ordered Mo₀.₇₅W₀.₂₅S₂, two-dimensional structure, biaxial strain ε_∥ = +1.6% / HSE06@PBE / calculated lowest direct bandgap: 1.991 eV
Zn6S5Se (P3m1) / PET-MAD-S 1.6 (machine-learned potential) / E_form: -1.0 eV/atom
In₈Te₂Se₃S₃ (P3m1) / LDA / E_form: -0.5 eV/atom
SnIn₇Au₄ (P-43m) / MACE-MPA-0 (machine-learned potential) / atomic volume: 25 Å3/atom
Ru₂MoTi (P4/mmm) / PBE / atomic volume: 15 Å3/atom
Cu₂S (Pn-3m), +3% (001) biaxial strain / B3PW91 / calculated band gap E_g: 2.3 eV [experiment: Cu2S (P21/c): band gap = 1.2 eV (p-type)]
SnHfO₄ (Cmmm), +0.5% [001] uniaxial strain / PBE / energy relative to the unstrained structure: 0.289 meV per atom / uniaxial normal stress (compression negative): 1.616 GPa
NiTiGe₂Si₂ (C2), under 5 GPa / PBEsol / N(E) within ~0.2 eV of E_F: 0.567 states/eV per atom
GeSiO4 (P312) / r2SCAN / electron band mass: 0.58 m_0
Al8AsP3Sb4 (R3m), +1% uniaxial strain along [11-20] / PBEsol / energy relative to the unstrained structure: 0.683 meV per atom / uniaxial normal stress (compression negative): 0.896 GPa
cubic TaKO₃, -1.6% (001) biaxial strain / PBE / energy relative to the unstrained structure: 9.926 meV per atom / average in-plane stress (σ_xx + σ_yy)/2 (tensile > 0): -8.136 GPa
Zn₂Cd₂MgS₅ (R3m), under 6 GPa / PBE / atomic volume: 21 Å3/atom